crystal & symmetry & case & method & result \\
\hline
rhombohedral CdCN2 & R-3m & (0001)-plane biaxial strain: +0.5% & DFT (PBEsol) & energy difference ΔE with respect to the unstrained lattice 0.265 meV/atom; mean biaxial stress (tension positive) 0.647 GPa \\
rhombohedral Sn4STe3 & R-3m & +2% [11-20] uniaxial strain & DFT (PBEsol) & energy difference ΔE with respect to the unstrained lattice 1.931 meV/atom; applied uniaxial stress (σ > 0 for tension) 1.074 GPa \\
rhombohedral Hg2Cd3S4Se & R3m & (0001) biaxial strain, ε∥ = +3%, ε⊥ = 0 & DFT (PBEsol) & energy difference ΔE with respect to the unstrained lattice 17.88 meV/atom; mean biaxial stress (tension positive) 3.504 GPa \\
monoclinic Mg2CdZnSe4 & Cm & (001)-plane biaxial strain: +0.8% & r2SCAN meta-GGA & energy difference ΔE with respect to the unstrained lattice 0.732 meV/atom; mean biaxial stress (tension positive) 0.559 GPa \\